First-principles data

formula & space group & system & functional & WF [eV] \\
\hline
(110) intermetallic NiZnAl₄ surface & I4₁/amd, tetragonal & thickness t = 10.2 Å & HSE06 & 4.47 \\
(100) intermetallic V₃Ga₂ surface & P4/mbm, tetragonal & thickness t = 6.5 Å & HISS & 4.55 \\
W2Mo & Cmcm & (010) surface, 13.3 Å film & PBEsol & 4.79 \\
(112̄0) intermetallic BaHfAu₂Ga₂ surface & P6̄m2, hexagonal & thickness t = 6.7 Å & WC & 2.97 \\